formula, symmetry, case, method, remark, result
α-Al2O3, R-3c, "oxygen-site phosphorus, net spin 0 μB at charge +1 and 1 μB at charge 0", HISS, this method missed its lab check, ε(1+/0) − Ev 4.29 eV; Ec − ε(1+/0) 5.15 eV
O on Se's site beside a vacancy of Se across the layer in free-standing monolayer 2H-WSe2, -, -, rev-vdW-DF2, such values missed their lab check, ε(0/1-) − Ev 1.50 eV; Ec − ε(0/1-) 0.10 eV; ε(0/-1) − E_vac -3.81 eV
ferroelectric LiTaO3, R3c, oxygen-site boron, DD-RSH-CAM, an unsure finite-size correction, ε(5+/3+) − Ev 4.80 eV; Ec − ε(5+/3+) 1.82 eV
S interstitial embedded within the layer of free-standing single-layer Janus 2H-WSSe, -, -, dielectric-dependent range-separated hybrid r²SCAN, the same atoms are lower as another defect; a charge is only barely stable; such values missed their lab check, ε(0/1-) − Ev 2.68 eV; Ec − ε(0/1-) 0.08 eV; ε(0/-1) − E_vac -3.43 eV; ε(1-/2-) − Ev 2.77 eV; Ec − ε(1-/2-) -0.01 eV; ε(-1/-2) − E_vac -3.34 eV
ordered In0.75Al0.25As, P-43m, "aluminum-site chromium, an ordered alloy", DD-RSH-CAM, "spin-orbit coupling matters here, and is left out; less sure for a partly filled d or f shell; a charge may not be stable; this method missed its lab check", ε(1+/0) − Ev 0.00 eV; Ec − ε(1+/0) 1.15 eV
a vacancy of Zr in free-standing monolayer 1T-ZrSe2, -, -, dielectric-dependent range-separated hybrid r²SCAN, one charge is never the lowest in HSE06 (negative U); such values missed their lab check, ε(2+/1+) − Ev 0.35 eV; Ec − ε(2+/1+) 1.47 eV; ε(+2/+1) − E_vac -6.14 eV; ε(1+/0) − Ev 0.06 eV; Ec − ε(1+/0) 1.76 eV; ε(+1/0) − E_vac -6.44 eV
β-Ga2O3, -, "oxygen self-interstitial neighboring gallium-site aluminum, in its lowest form at each charge", r²SCAN, not checked against measurements, ε(0/2-) − Ev 2.29 eV; pressure derivative of the (0/-2) level position above the valence-band maximum 4 meV/GPa; linear pressure coefficient of E_CBM − ε(0/-2) 41 meV/GPa
fluorite CaF2, -, calcium-site tin, r²SCAN with HSE06 band edges, the host's gap may be too narrow, ε(2+/0) − Ev 4.29 eV; Ec − ε(2+/0) 5.16 eV; ε(0/2-) − Ev 8.26 eV; Ec − ε(0/2-) 1.18 eV